Calculated properties

Crystal	Symmetry	Case	Functional	Remark	ΔE_sub [eV]
monoclinic CaCu8Zn4	C2/m	In_Zn, 1/8 substitution	DFT-LDA	doubtful: it includes the strain energy of another functional's geometry	0.64
triclinic Au13Cu2	P-1	Zn_Au (site 6 of 7), 1/26 substitution	r²SCAN	-	-0.53